DFT (PBE) predicts that ordered Mg0.5Zn0.5O (P3m1, no. 156) has a cell volume per atom of 12.3 Å^3/atom.
PET-OMat-S (machine-learned potential) gives In5NP2As2(11-20) (R3m, no. 160) (8.3 Å film) an E_surf of 0.38 J/m2.
DFT (PBEsol) gives ordered Rb0.75Na0.25 (Fm-3m, no. 225) a calculated VBM–CBM gap of 0.00 eV.
DFT (PBEsol) gives neutral antisite selenium on the sulfur sublattice (site 2 of 3) in ordered CdS0.75Se0.25 (P3m1, no. 156) (32-atom cell, from the pure elements) an E_f of 0.16 eV.
HSE06@PBE predicts that a sheet of alpha-PtO2 (P-3m1) (4 layers) has a valence band maximum below the vacuum level of 8.03 eV.
DFT (PBEsol) gives a substitutional boron impurity at the carbon site in Si7C (P-1, no. 2) (1 in 4) (remark: doubtful: it relaxed to a cell whose proportions differ from the given one's by over 8%) a density of states within about 0.4 eV of the Fermi energy of 0.117 states/eV per atom.
DFT (PBEsol) gives the (100) surface of Ni2Ag3 (C2/m) (3.8 Å film) a density of states within about 0.2 eV of the Fermi energy of 1.250 states/eV per atom, a spin polarization near the Fermi level of -70.30 % and a maximum atom-resolved spin moment of 0.502 μB.
r2SCANh predicts that Ge substituting for Sb in Al3As2Sb (P3m1) (1 in 4) has a calculated E_LUMO − E_HOMO of 0.000 eV.
PET-OMat-S+D3(BJ) (machine-learned potential) predicts that ordered Sb2Se0.5Te2.5 (C2/m, no. 12) (remark: without LO-TO splitting) has a maximum zone-center phonon frequency (no LO-TO splitting) of 173 1/cm.
DFT (PBE) predicts that the (11-20) surface of WTiC2 (P-6m2) (3.6 Å film) (remark: doubtful: the k-mesh, or the interpolation on it, may be too coarse) has a density of states within about 0.2 eV of the Fermi energy of 0.632 states/eV per atom.
DFT (PBEsol) gives the (100) surface of Pt2Si (I4/mmm) (3.9 Å film) a calculated VBM–CBM gap of 0.00 eV.
PET-MAD-S 1.6+D3(BJ) (machine-learned potential) gives BeHg2Zn2Te5 (R3m, no. 160) a lowest optical-branch frequency at the BZ center (negative for an imaginary mode) of 18.23 1/cm.
HSE06@PBE predicts that neutral antisite selenium on the arsenic sublattice in a sheet of arsenic selenide (30-atom cell) has a calculated E_LUMO − E_HOMO of 1.137 eV, a M_tot per cell of 1 μB and a maximum atom-resolved spin moment of 0.196 μB.
DFT (PBEsol) predicts that neutral antisite bismuth on the magnesium sublattice in CaMg2Bi2 (P-3m1, no. 164) (30-atom cell) has an average nearest-neighbor outward relaxation at the defect site of 0.238 Å and a largest displacement of a host atom of 0.248 Å.
DFT (PBEsol) gives ordered Mg0.25Cd0.75O (Amm2, no. 38) a lattice constant a of 3.507 Å, a unit cell dimension b of 8.659 Å, a length of lattice vector c of 8.302 Å, a density of 5.605 g/cm^3, an average distance from each atom to its closest neighbor of 2.075 Å and a minimum distance between any two atoms of 1.994 Å.
vdW-DF2 predicts that CoNiSi2(001) (P2_1, no. 4) (8.9 Å film) has a calculated VBM–CBM gap of 0.00 eV.
DFT-LDA gives ordered Hf0.75Ti0.25C(11-20) (R-3m, no. 166) (8.0 Å film) a density of states within about 0.2 eV of the Fermi energy of 0.415 states/eV per atom.
PET-MAD-S 1.6 (machine-learned potential) predicts that wolframite-type magnesium tungstate(001) (9.9 Å film) has an E_surf of 1.16 J/m2.
r2SCAN meta-GGA gives PbGeAs2 (Cm) (remark: doubtful: it includes the strain energy of another functional's geometry) a formation energy of 0.09 eV atom⁻¹.
DFT (PBE) gives the (110) surface of rock-salt SrS (Fm-3m) (6.4 Å film) a valence band maximum below the vacuum level of 3.76 eV.
DFT (PBEsol) predicts that ordered Sn0.5Si0.5O2 (C222_1, no. 20) (remark: doubtful) has a direction-averaged hole mass mh (harmonic mean) of 3.811 m0.
DFT (PBE) gives a film with its surfaces parallel to the (100) planes of Ta2Ga3 (about 10 Å thick ({310} on the underlying cubic axes), with Zn for the outermost Ga) an average distance from each atom to its closest neighbor of 2.712 Å, a z_max − z_min of the atomic positions of 8.716 Å and a dNN between a substituted site and the rest of the film of 2.641 Å.
DFT (PBEsol) gives AgCu3O2 (Cmce, no. 64) (remark: doubtful: it includes the strain energy of another functional's geometry) a formation energy of -0.28 eV atom⁻¹.
MACE-MPA-0 (machine-learned potential) gives In2AlPAs2 (P3m1, no. 156) a cell volume per atom of 26.4 Å^3/atom.